Relaxed structures from a DFT study of interstitial O near the interface of HfO2/SiO2 on Si(110)

They can include metastable forms and reference structures, such as a clean host or a free molecule. Learned potentials proposed many of the starting structures, and made any amorphous part.

A periodic cell (H4Hf34O131Si122, charge -1, net moment 1 μB), relaxed in r2SCAN:
291
Lattice="10.8885 0 0 0 11.549 0 -0.6497 0.8591 35.8661" pbc="T T T"
Si 2.393 5.845 0.144
Si 2.536 9.86 0.242
Si 6.753 3.948 0.326
Si 8.01 5.991 0.251
Si 1.173 7.903 0.305
Si 6.696 7.963 0.254
Si 7.893 10.021 0.342
Si 6.488 0.365 0.515
Si 8.095 2.035 0.505
Si 2.581 2.125 0.454
Si 1.1 3.931 0.518
Si 1.222 0.218 0.556
Si 3.915 5.952 2.066
Si 5.294 7.897 2.178
Si 3.876 9.791 2.219
Si 5.35 4.061 2.259
Si 9.329 5.969 2.253
Si 10.72 7.904 2.274
Si 9.321 9.839 2.269
Si 5.172 0.196 2.395
Si 10.754 0.161 2.445
Si 9.427 2.091 2.408
Si 3.925 2.172 2.364
Si 10.691 4.046 2.43
Si 2.585 5.976 4.105
Si 6.632 0.176 4.237
Si 6.653 4.064 4.217
Si 8.004 5.986 4.197
Si 1.181 7.881 4.204
Si 6.609 7.881 4.155
Si 2.56 9.785 4.196
Si 7.987 9.797 4.21
Si 1.238 0.177 4.298
Si 2.537 2.15 4.258
Si 7.978 2.111 4.251
Si 1.198 4.08 4.296
Si 5.274 0.191 6.147
Si 3.927 2.128 6.15
Si 5.281 4.055 6.129
Si 3.906 5.97 6.089
Si 9.352 5.98 6.133
Si 5.274 7.882 6.093
Si 10.736 7.885 6.148
Si 3.928 9.804 6.126
Si 9.352 9.802 6.144
Si 10.717 0.185 6.157
Si 9.36 2.121 6.174
Si 10.717 4.06 6.213
Si 7.984 5.977 8.041
Si 6.602 7.882 8.027
Si 1.22 11.735 8.03
Si 6.625 0.196 8.07
Si 2.57 2.123 8.072
Si 7.995 2.123 8.104
Si 1.204 4.042 8.136
Si 6.631 4.045 8.059
Si 2.575 5.956 8.066
Si 1.222 7.896 8.064
Si 2.58 9.815 8.07
Si 7.97 9.801 8.067
Si 9.408 5.99 9.909
Si 10.692 11.721 9.871
Si 3.888 2.131 10.024
Si 9.398 2.116 10.016
Si 5.307 4.021 10.008
Si 3.912 5.925 10.034
Si -0.143 7.912 9.974
Si 5.244 7.88 9.953
Si 3.905 9.821 10.041
Si 9.343 9.81 9.983
Si 5.266 11.746 9.992
Si -0.166 4.066 10.07
Si 2.357 2.163 11.848
Si 6.852 4.014 11.813
Si 8.088 5.99 11.807
Si 6.699 7.87 11.78
Si 1.114 11.725 11.757
Si 1.24 7.863 11.883
Si 6.665 11.763 11.874
Si 8.109 2.05 11.99
Si 2.543 5.936 11.992
Si 2.518 9.839 11.985
Si 8.032 9.816 11.955
Si 1.021 4.066 12.13
Si 5.362 4.09 13.533
Si 5.142 0.435 13.626
Si 3.818 2.336 13.598
Si 5.385 7.999 13.682
Si -0.129 11.711 13.715
Si 4.066 6.001 13.81
Si 9.28 5.996 13.815
Si -0.068 7.778 13.8
Si 4.099 9.915 13.766
Si 9.497 9.683 13.859
Si 9.22 1.892 14.127
Si 10.438 3.987 14.16
O 1.245 11.862 14.671
H 5.843 0.718 14.881
H 8.281 6.214 14.899
O 6.382 8.328 14.942
O 3.267 2.779 15.122
O 5.62 3.937 15.199
O 0.857 7.797 15.191
O 3.5 5.467 15.296
O 8.769 9.322 15.3
O 8.234 1.475 15.403
O 3.877 9.683 15.391
O 0.258 4.222 15.653
Si 4.095 4.019 15.856
Si 7.28 9.221 15.945
O 6.852 10.784 16.091
Si 1.264 11.536 16.247
O 0.443 10.147 16.374
Si 7.619 0.572 16.639
Si 0.932 8.617 16.581
Si 3.458 9.906 16.92
O 2.714 11.35 16.922
O 0.514 1.149 17.013
Si -0.129 4.497 17.195
O 2.424 8.678 17.207
O 9.401 5.379 17.334
O 4.043 3.9 17.437
O 7.18 8.482 17.353
O 6.534 1.398 17.533
O 8.803 11.636 17.63
O -0.053 8.018 17.678
O 10.423 3.159 18.029
O 1.062 5.263 17.976
O 4.542 9.928 18.115
Si 0.49 1.926 18.413
O 7.051 5.893 18.614
Si 8.638 5.758 18.692
O 1.95 2.307 19.01
Si 6.518 1.796 19.122
O 8.989 7.329 19.155
Hf 6.853 7.937 19.203
Si 10.488 7.996 19.241
O 7.312 3.166 19.327
Hf 3.673 3.702 19.373
Hf 9.132 11.126 19.504
O -0.098 1.006 19.642
Si 1.261 5.533 19.589
O 4.78 7.908 19.671
Si 4.245 9.488 19.679
O 5.014 2.046 19.756
O 2.844 5.562 19.82
O 7.734 9.624 19.868
O 7.279 0.613 19.978
O 0.6 6.974 19.98
O 10.401 9.441 19.963
O 9 4.983 20.067
O 2.755 9.829 20.144
O 0.58 4.346 20.441
O 5.037 4.795 20.487
Hf 7.005 4.547 20.723
O 5.268 10.121 20.753
O 6.733 6.719 20.998
Hf 1.629 1.454 21.096
O 3.016 2.951 21.148
Hf 4.5 6.641 21.45
O 9.06 11.291 21.531
Hf 6.938 10.776 21.634
O 3.194 12.03 21.823
Hf 10.111 4.65 21.901
Hf 4.592 2.114 22.049
O 3.095 7.965 21.999
O 0.742 11.19 22
O 6.392 3.07 22.052
O 9.586 7.443 22.086
Hf 10.027 9.438 22.239
Hf 2.52 9.991 22.174
O 8.091 5.023 22.522
O 7.831 9.202 22.571
O 5.671 12 22.641
O 9.469 2.874 22.655
O 1.038 2.163 22.837
O 3.403 5.553 22.776
Hf 7.766 7.126 22.8
O 0.552 5.517 22.951
O 0.969 8.781 22.969
O 5.643 7.417 23.09
Hf 10.155 0.89 23.248
Hf 1.781 6.961 23.462
O 3.749 2.904 23.741
Hf 7.598 2.926 23.741
O 3.826 10.007 23.777
O 8.243 1.001 23.855
O 9.802 10.492 23.896
O 5.955 4.726 24.457
Hf 3.98 4.888 24.581
O 6.357 10.109 24.615
Hf 5.022 11.657 24.61
O 8.333 6.759 24.746
O 3.397 7.094 24.743
Hf 4.931 8.467 24.659
O 6.047 1.898 24.764
Hf 1.941 2.32 24.782
O 0.199 1.163 25.018
O 3.187 0.773 25.293
O 2.116 4.261 25.346
O 0.701 6.717 25.328
Hf 8.319 10.467 25.441
O 7.976 3.539 25.615
Hf 7.12 5.488 26.012
O 9.806 9.181 26
O 5.836 7.102 26.061
Hf 9.846 7.294 26.094
O 8.873 12 26.466
O 4.612 9.303 26.601
O 5.403 11.825 26.649
Hf 6.483 2.324 26.723
O 3.876 5.5 26.689
O 1.606 2.011 26.908
Hf 1.749 5.79 27.005
O 2.381 8.05 27.008
Hf -0.085 12.055 27.04
O 7.447 9.727 27.097
O 4.442 2.542 27.233
O 8.602 6.132 27.322
Hf 3.274 0.784 27.433
O 6.256 4.256 27.351
O 1.731 10.878 27.427
Hf 4.349 7.425 27.541
O 0.152 4.646 27.629
O -0.027 7.318 27.942
Hf 5.818 10.209 27.94
Hf 1.128 9.043 28.277
Hf 4.463 4.222 28.392
O 2.507 4.344 28.412
O 10.358 10.419 28.443
O -0.457 1.72 28.478
O 6.867 1.735 28.544
O 2.59 6.856 28.648
Hf 1.036 2.99 28.726
Hf 9.769 5.64 28.966
O 5.131 6.051 28.987
O 5.306 8.56 28.992
O 4.357 11.442 29.011
O 2.583 1.719 29.313
O 7.995 11.29 29.601
O 8.262 4.586 29.737
Si 9.462 10.617 29.783
Si 7.313 1.174 29.971
O 1.712 9.085 30.125
O 0.205 4.311 30.158
O 4.67 3.272 30.291
O 9.119 9.153 30.281
Hf 4.101 1.119 30.586
O 9.743 6.739 30.629
Hf 5.355 7.192 30.625
O 8.367 2.161 30.678
O -0.535 11.448 30.846
O 6.04 0.922 30.925
Si 8.174 3.72 31.087
O 7.211 7.496 31.1
Si 8.771 7.883 31.187
O 3.974 8.353 31.39
Si 2.384 8.48 31.48
O 0.409 2.275 31.66
Si 0.048 3.867 31.717
Si 5.176 4.022 31.683
O 4.789 5.562 31.694
O 6.775 3.884 31.877
O 1.748 7.032 31.872
Si -0.249 0.848 32.102
O 9.386 4.069 32.136
O 3.287 11.744 32.128
O 1.097 4.633 32.684
O 9.037 8.354 32.721
O 2.022 9.449 32.727
O 4.416 3.073 32.797
O 9.264 1.063 32.927
Si 1.281 6.186 33.148
Si 2.27 10.989 33.128
O 0.827 11.712 33.081
O -0.179 6.611 33.684
Si 9.583 7.685 34.058
Si 4.346 3.038 34.419
O 2.276 6.404 34.444
Si 8.96 1.131 34.495
O 2.737 10.962 34.703
O 8.403 6.901 34.848
O 8.132 2.471 34.912
O 2.804 3.047 34.913
O 5.102 4.39 34.936
H 5.137 8.804 34.934
O 8.187 11.311 34.917
O 5.029 1.675 34.993
O 10.242 8.833 34.998
O -0.509 1.261 35.222
H -0.509 4.603 35.261

A periodic cell (H4Hf34O131Si122), relaxed in HSE06:
291
Lattice="10.8885 0 0 0 11.549 0 -0.6497 0.8591 35.8661" pbc="T T T"
Si 2.412 5.867 0.194
Si 8.036 6.006 0.316
Si 1.187 7.919 0.348
Si 6.731 7.983 0.27
Si 2.559 9.867 0.258
Si 7.915 10.055 0.329
Si 6.776 3.974 0.378
Si 6.51 0.397 0.519
Si 2.599 2.15 0.477
Si 8.121 2.06 0.524
Si 1.249 0.234 0.567
Si 1.121 3.954 0.553
Si 3.94 5.973 2.095
Si 5.321 7.916 2.19
Si 3.903 9.808 2.23
Si 5.362 4.075 2.291
Si 9.35 5.99 2.301
Si 10.73 7.929 2.304
Si 9.339 9.867 2.266
Si 5.195 0.216 2.401
Si 9.452 2.105 2.427
Si 3.941 2.186 2.387
Si 10.783 0.178 2.459
Si 10.706 4.065 2.458
Si 2.601 5.995 4.12
Si 6.651 0.193 4.243
Si 6.671 4.078 4.239
Si 8.015 6.003 4.226
Si 1.201 7.901 4.221
Si 6.628 7.901 4.168
Si 2.582 9.802 4.204
Si 8.005 9.817 4.208
Si 1.259 0.191 4.313
Si 7.996 2.125 4.262
Si 2.551 2.164 4.274
Si 1.218 4.096 4.314
Si 5.289 0.205 6.147
Si 5.294 4.068 6.141
Si 3.924 5.985 6.098
Si 9.37 5.994 6.148
Si 5.289 7.897 6.101
Si 3.946 9.819 6.131
Si 9.368 9.816 6.142
Si 10.73 0.198 6.164
Si 3.944 2.141 6.159
Si 9.377 2.135 6.181
Si 10.731 4.073 6.223
Si 10.749 7.9 6.157
Si 1.235 0.197 8.031
Si 7.995 5.988 8.047
Si 6.618 7.894 8.032
Si 6.64 0.208 8.063
Si 2.581 2.135 8.074
Si 8.008 2.134 8.106
Si 1.218 4.054 8.141
Si 6.646 4.056 8.064
Si 2.587 5.968 8.066
Si 1.238 7.907 8.065
Si 2.592 9.826 8.066
Si 7.982 9.813 8.06
Si 9.422 6 9.906
Si 10.705 11.731 9.866
Si 3.899 2.139 10.021
Si 9.412 2.125 10.012
Si 5.313 4.03 10.004
Si 3.922 5.933 10.03
Si -0.13 7.922 9.968
Si 5.252 7.888 9.951
Si 3.916 9.829 10.03
Si 9.359 9.819 9.97
Si 5.273 11.755 9.973
Si -0.156 4.075 10.068
Si 2.371 2.171 11.846
Si 6.862 4.021 11.799
Si 8.092 5.997 11.792
Si 6.707 7.878 11.776
Si 1.127 11.734 11.751
Si 6.674 11.768 11.845
Si 1.25 7.87 11.875
Si 8.037 9.822 11.928
Si 8.112 2.054 11.974
Si 2.548 5.94 11.982
Si 2.525 9.847 11.966
Si 1.032 4.071 12.123
Si 5.377 4.101 13.52
Si 5.159 0.436 13.595
Si 3.842 2.344 13.588
Si 5.385 8.004 13.674
Si 4.104 9.924 13.739
Si -0.134 11.705 13.695
Si 4.074 6.004 13.79
Si 9.284 5.99 13.794
Si -0.075 7.776 13.778
Si 9.489 9.68 13.83
Si 9.221 1.891 14.105
Si 10.441 3.984 14.139
O 1.227 11.848 14.667
H 5.878 0.694 14.844
H 8.295 6.202 14.887
O 6.351 8.324 14.962
O 3.297 2.783 15.114
O 5.636 3.958 15.187
O 0.83 7.786 15.182
O 3.513 5.475 15.279
O 8.746 9.326 15.265
O 8.248 1.471 15.396
O 3.858 9.713 15.364
O 0.239 4.219 15.647
Si 4.112 4.032 15.832
Si 7.272 9.225 15.927
O 6.848 10.786 16.097
Si 1.243 11.518 16.235
O 0.425 10.131 16.371
Si 7.619 0.576 16.619
Si 0.922 8.605 16.561
Si 3.439 9.902 16.89
O 2.684 11.336 16.927
O 0.492 1.125 17.009
Si -0.145 4.484 17.183
O 2.418 8.665 17.172
O 9.387 5.365 17.342
O 4.047 3.917 17.419
O 7.189 8.498 17.351
O 6.54 1.406 17.522
O 8.785 11.635 17.633
O -0.044 8.01 17.681
O 10.409 3.148 18.019
O 1.04 5.239 17.988
O 4.517 9.917 18.096
Si 0.469 1.913 18.391
O 7.047 5.881 18.635
Si 8.635 5.744 18.698
O 1.926 2.297 18.995
Si 6.518 1.792 19.104
O 8.981 7.318 19.148
Hf 6.854 7.931 19.177
Si 10.48 7.988 19.231
O 7.306 3.156 19.339
Hf 3.648 3.705 19.332
Hf 9.117 11.116 19.487
O -0.114 1.002 19.633
Si 1.234 5.523 19.592
O 5.009 2.047 19.739
O 4.774 7.908 19.661
Si 4.23 9.485 19.654
O 2.819 5.554 19.819
O 7.719 9.61 19.893
O 7.265 0.604 19.967
O 0.576 6.963 19.986
O 10.376 9.425 19.963
O 8.988 4.977 20.078
O 2.74 9.798 20.133
O 0.562 4.35 20.466
O 5.011 4.779 20.485
Hf 6.985 4.546 20.714
O 5.244 10.125 20.731
O 6.693 6.718 21.008
Hf 1.607 1.448 21.059
O 2.994 2.935 21.114
Hf 4.48 6.636 21.406
O 9.037 11.273 21.523
Hf 6.918 10.763 21.61
O 3.164 12.02 21.799
Hf 10.084 4.641 21.915
Hf 4.582 2.094 21.969
O 3.081 7.954 22.021
O 0.716 11.189 21.981
O 6.374 3.059 22.054
O 9.532 7.446 22.103
Hf 2.475 9.984 22.141
Hf 9.986 9.426 22.236
O 8.067 5.021 22.501
O 7.789 9.21 22.622
O 5.641 11.999 22.628
O 9.43 2.87 22.698
O 1.002 2.153 22.804
O 3.394 5.561 22.773
Hf 7.727 7.107 22.812
O 0.939 8.769 22.94
O 0.511 5.532 22.973
O 5.596 7.381 23.099
Hf 10.125 0.871 23.219
Hf 1.765 6.961 23.444
O 3.754 2.883 23.709
Hf 7.559 2.88 23.746
O 8.197 0.945 23.827
O 3.758 9.997 23.768
O 9.803 10.496 23.894
O 5.974 4.666 24.439
Hf 4.013 4.841 24.511
Hf 4.871 8.462 24.623
O 6.246 10.103 24.626
Hf 4.924 11.656 24.564
Hf 1.892 2.293 24.725
O 8.319 6.658 24.747
O 6.04 1.837 24.825
O 3.323 7.067 24.823
O 0.171 1.167 24.991
O 3.099 0.78 25.248
O 2.112 4.272 25.26
O 0.667 6.773 25.348
Hf 8.24 10.508 25.376
O 7.953 3.484 25.63
O 9.609 9.143 25.947
Hf 7.123 5.411 26.012
O 5.853 7.082 25.998
Hf 9.776 7.28 26.117
O 8.862 12.013 26.418
O 4.481 9.213 26.6
O 5.182 11.766 26.619
O 3.942 5.424 26.682
Hf 6.471 2.254 26.758
Hf 1.76 5.653 26.786
O 1.575 2.034 26.878
Hf -0.137 12.075 27.022
O 7.335 9.89 27.082
O 4.432 2.504 27.317
O 8.546 6.114 27.331
Hf 3.202 0.78 27.418
O 6.261 4.163 27.387
O 1.702 10.82 27.356
Hf 4.434 7.376 27.476
O 2.389 7.553 27.535
O 0.124 4.726 27.575
Hf 5.695 10.236 27.928
O -0.196 7.459 28.004
O 2.449 4.407 28.334
Hf 1.1 9.032 28.273
O -0.493 1.789 28.416
Hf 4.425 4.191 28.396
O 6.855 1.375 28.472
O -0.513 10.483 28.479
Hf 1.003 3.028 28.707
Hf 9.745 5.692 28.983
O 5.49 5.983 28.959
O 5.301 8.522 28.952
O 4.25 11.433 29.023
O 2.553 1.78 29.291
O 4.073 6.246 29.3
O 8.259 4.579 29.704
O 8.074 11.192 29.845
Si 9.593 10.656 29.896
Si 7.319 1.07 29.982
O 1.819 8.949 30.049
O 0.214 4.383 30.125
O 4.657 3.338 30.323
O 9.504 9.182 30.462
Hf 4.075 1.154 30.581
O 8.336 2.155 30.579
O 9.643 6.715 30.681
Hf 5.38 7.331 30.71
O 6.004 0.916 30.894
O -0.375 11.567 30.855
Si 8.184 3.698 31.043
O 7.232 7.814 31.005
Si 8.816 7.963 31.244
Si 2.416 8.528 31.507
O 4.02 8.48 31.493
O 0.469 2.364 31.632
Si 0.067 3.939 31.694
Si 5.228 4.067 31.714
O 4.993 5.641 31.727
O 6.811 3.829 31.866
O 1.831 7.076 31.925
Si -0.175 0.953 32.137
O 9.396 4.06 32.081
O 3.31 11.795 32.138
O 1.936 9.567 32.633
O 1.104 4.704 32.661
O 4.431 3.173 32.83
O 8.957 8.324 32.814
O 9.319 1.146 32.93
Si 2.287 11.055 33.145
O 0.895 11.863 33.143
Si 1.308 6.232 33.189
O -0.156 6.661 33.68
Si 9.589 7.686 34.126
Si 8.978 1.172 34.503
Si 4.37 3.101 34.456
O 2.289 6.433 34.484
O 2.758 10.922 34.703
O 8.163 2.512 34.928
O 2.829 3.1 34.942
O 8.459 6.867 34.937
H 5.181 8.8 34.946
O 8.182 11.355 34.885
O 5.051 1.729 35.002
O 5.132 4.442 34.975
O -0.628 8.845 35.034
O -0.507 1.258 35.256
H -0.47 4.643 35.279

A periodic cell (H4Hf34O131Si122), relaxed in HSE06:
291
Lattice="10.8885 0 0 0 11.549 0 -0.6497 0.8591 35.8661" pbc="T T T"
Si 2.387 5.834 0.192
Si 7.997 5.989 0.288
Si 1.171 7.89 0.34
Si 6.695 7.964 0.285
Si 2.537 9.847 0.256
Si 6.755 3.938 0.361
Si 7.903 10.017 0.358
Si 8.102 2.03 0.539
Si 2.583 2.11 0.483
Si 1.222 0.205 0.572
Si 6.504 0.354 0.562
Si 1.107 3.917 0.562
Si 3.92 5.947 2.093
Si 5.292 7.895 2.201
Si 3.879 9.787 2.232
Si 5.345 4.052 2.281
Si 9.332 5.964 2.274
Si 10.718 7.9 2.3
Si 9.329 9.836 2.282
Si 5.175 0.188 2.427
Si 9.436 2.083 2.436
Si 3.927 2.162 2.39
Si 10.762 0.155 2.465
Si 10.69 4.041 2.462
Si 2.587 5.974 4.122
Si 6.656 4.06 4.23
Si 8.004 5.983 4.21
Si 1.186 7.878 4.22
Si 6.612 7.88 4.17
Si 2.562 9.782 4.206
Si 7.989 9.794 4.219
Si 1.244 0.173 4.315
Si 6.638 0.171 4.258
Si 2.536 2.147 4.276
Si 7.979 2.107 4.268
Si 1.203 4.079 4.318
Si 5.282 4.054 6.136
Si 3.912 5.97 6.098
Si 9.355 5.979 6.139
Si 5.277 7.882 6.104
Si 3.933 9.803 6.13
Si 9.357 9.8 6.147
Si 5.275 0.19 6.157
Si 10.716 0.184 6.165
Si 3.932 2.128 6.16
Si 9.364 2.121 6.184
Si 10.718 4.06 6.227
Si 10.737 7.884 6.156
Si 7.985 5.979 8.042
Si 6.608 7.884 8.033
Si 1.226 11.737 8.029
Si 6.63 0.198 8.069
Si 2.571 2.126 8.075
Si 7.997 2.125 8.108
Si 1.209 4.045 8.142
Si 6.635 4.047 8.059
Si 2.577 5.958 8.067
Si 1.228 7.897 8.063
Si 2.582 9.816 8.066
Si 7.972 9.803 8.064
Si 9.414 5.995 9.9
Si 10.697 11.727 9.865
Si 3.892 2.136 10.022
Si 9.405 2.121 10.011
Si 5.306 4.026 10
Si 3.915 5.929 10.03
Si -0.139 7.916 9.966
Si 5.245 7.884 9.954
Si 3.908 9.824 10.029
Si 9.352 9.815 9.97
Si 5.265 11.751 9.978
Si -0.163 4.071 10.068
Si 1.122 11.735 11.747
Si 2.366 2.172 11.847
Si 6.858 4.021 11.792
Si 8.088 5.998 11.789
Si 6.704 7.879 11.777
Si 6.67 11.768 11.847
Si 1.243 7.868 11.872
Si 8.034 9.823 11.929
Si 8.107 2.056 11.973
Si 2.544 5.941 11.982
Si 2.517 9.845 11.963
Si 1.028 4.073 12.122
Si 5.375 4.106 13.514
Si 5.153 0.439 13.594
Si 3.839 2.349 13.587
Si 5.386 8.012 13.675
Si 4.098 9.926 13.733
Si -0.133 11.716 13.693
Si 4.075 6.011 13.788
Si 9.28 5.998 13.791
Si -0.078 7.785 13.778
Si 9.49 9.692 13.828
Si 9.221 1.902 14.102
Si 10.441 3.996 14.136
O 1.231 11.868 14.66
H 5.872 0.689 14.844
H 8.289 6.208 14.883
O 6.351 8.345 14.961
O 3.3 2.79 15.115
O 5.64 3.964 15.18
O 0.832 7.801 15.18
O 3.516 5.481 15.277
O 8.747 9.343 15.264
O 8.249 1.486 15.392
O 3.855 9.716 15.359
O 0.243 4.237 15.642
Si 4.118 4.04 15.828
Si 7.274 9.244 15.927
O 6.852 10.805 16.104
Si 1.254 11.538 16.229
O 0.435 10.153 16.362
Si 7.626 0.595 16.621
Si 0.927 8.625 16.556
Si 3.445 9.916 16.886
O 2.696 11.353 16.918
O 0.509 1.148 17.005
Si -0.135 4.508 17.178
O 2.421 8.683 17.174
O 9.397 5.388 17.34
O 7.197 8.515 17.35
O 4.064 3.931 17.416
O 6.552 1.432 17.523
O 8.797 11.657 17.63
O -0.043 8.036 17.675
O 10.424 3.171 18.016
O 1.048 5.266 17.981
O 4.527 9.933 18.088
Si 0.488 1.94 18.386
O 7.062 5.904 18.641
Si 8.651 5.769 18.699
O 1.945 2.328 18.99
Si 6.535 1.821 19.104
O 8.995 7.343 19.149
Hf 6.871 7.957 19.179
Si 10.494 8.015 19.228
O 7.324 3.185 19.339
Hf 3.67 3.738 19.331
Hf 9.137 11.147 19.485
O -0.095 1.03 19.628
Si 1.25 5.551 19.584
Si 4.247 9.509 19.649
O 5.028 2.079 19.742
O 4.792 7.933 19.663
O 2.836 5.581 19.805
O 7.739 9.636 19.896
O 7.282 0.632 19.964
O 0.596 6.993 19.979
O 10.396 9.456 19.956
O 9.008 5.002 20.078
O 2.759 9.83 20.127
O 0.58 4.382 20.467
O 5.03 4.809 20.494
Hf 7.006 4.576 20.716
O 5.263 10.152 20.724
O 6.716 6.75 21.009
Hf 1.63 1.485 21.05
O 3.015 2.972 21.111
Hf 4.505 6.67 21.416
O 9.057 11.308 21.519
Hf 6.934 10.795 21.606
O 3.189 12.059 21.796
Hf 10.103 4.666 21.919
Hf 4.601 2.133 21.97
O 3.106 7.99 22.017
O 0.743 11.234 21.966
O 6.407 3.081 22.057
O 9.549 7.486 22.087
Hf 2.496 10.02 22.135
Hf 10.008 9.465 22.225
O 8.088 5.056 22.5
O 7.821 9.258 22.635
O 5.66 12.034 22.62
O 9.444 2.899 22.714
O 1.025 2.201 22.793
O 3.411 5.596 22.777
Hf 7.751 7.15 22.806
O 0.961 8.802 22.921
O 0.517 5.568 22.981
O 5.617 7.42 23.096
Hf 10.176 0.908 23.221
Hf 1.785 6.995 23.436
O 3.772 2.924 23.71
O 8.234 0.956 23.841
Hf 7.574 2.899 23.751
O 3.76 10.031 23.772
O 9.873 10.539 23.882
O 5.987 4.658 24.446
Hf 4.026 4.885 24.527
Hf 4.877 8.498 24.625
O 6.247 10.141 24.606
Hf 4.937 11.69 24.558
Hf 1.92 2.344 24.722
O 8.356 6.678 24.729
O 6.074 1.851 24.816
O 3.332 7.107 24.816
O 0.226 1.198 24.986
O 3.111 0.812 25.241
O 2.12 4.321 25.274
O 0.708 6.84 25.347
Hf 8.268 10.625 25.318
O 7.947 3.519 25.652
O 5.859 7.064 25.933
O 9.557 9.175 25.911
Hf 7.162 5.45 25.991
Hf 9.799 7.333 26.096
O 8.965 12.082 26.402
O 4.523 9.198 26.617
O 5.182 11.804 26.625
Hf 6.428 2.384 26.745
O 3.917 5.452 26.681
Hf 1.767 5.728 26.811
O 1.599 2.085 26.879
O 7.368 10.141 27.02
Hf -0.084 12.095 27.042
O 4.401 2.595 27.204
O 8.587 6.153 27.315
Hf 3.239 0.827 27.404
O 6.225 4.315 27.417
O 1.747 10.844 27.378
Hf 4.521 7.309 27.482
O 0.153 4.716 27.57
O 2.482 7.562 27.623
Hf 5.717 10.249 27.89
O -0.106 7.452 27.959
Hf 1.161 9.047 28.288
Hf 4.398 4.201 28.448
O 6.802 1.663 28.509
O -0.415 1.772 28.485
O 2.464 4.572 28.467
O 6.187 8.236 28.489
O -0.493 10.443 28.483
Hf 1.033 3.075 28.691
Hf 9.758 5.7 28.971
O 4.28 11.463 29.001
O 4.848 6.082 29.132
O 4.99 8.661 29.239
O 2.622 1.854 29.267
O 8.038 11.329 29.633
O 8.253 4.627 29.713
Si 9.482 10.636 29.821
Si 7.294 1.174 29.955
O 0.185 4.364 30.134
O 1.779 8.946 30.101
O 4.657 3.294 30.343
O 9.087 9.188 30.327
Hf 4.081 1.13 30.589
O 8.316 2.204 30.632
O 9.666 6.776 30.622
Hf 5.296 7.137 30.809
O 6.012 0.916 30.894
O -0.503 11.449 30.884
Si 8.16 3.755 31.059
O 7.154 7.537 31.187
Si 8.722 7.92 31.229
O 0.381 2.307 31.609
O 3.939 8.31 31.565
Si 2.345 8.461 31.552
Si 0.029 3.892 31.694
Si 5.173 3.994 31.757
O 4.759 5.527 31.837
O 6.776 3.924 31.866
O 1.692 7.03 31.927
Si -0.251 0.89 32.118
O 9.37 4.095 32.1
O 3.272 11.731 32.108
O 1.075 4.631 32.677
O 1.909 9.508 32.686
O 4.445 3.016 32.845
O 9.036 8.355 32.755
O 9.265 1.104 32.941
Si 2.248 11.019 33.136
O 0.85 11.815 33.103
Si 1.239 6.167 33.203
O -0.226 6.574 33.717
Si 9.562 7.674 34.096
Si 8.952 1.134 34.516
Si 4.357 3.012 34.475
O 2.242 6.393 34.477
O 2.721 10.931 34.697
O 8.137 2.474 34.943
O 2.814 3.039 34.946
O 8.366 6.911 34.866
O 8.165 11.316 34.912
O 5.032 1.652 35.044
O 5.119 4.367 34.96
H 5.147 8.803 34.958
O 10.249 8.807 35.025
O -0.521 1.228 35.247
H -0.494 4.598 35.297
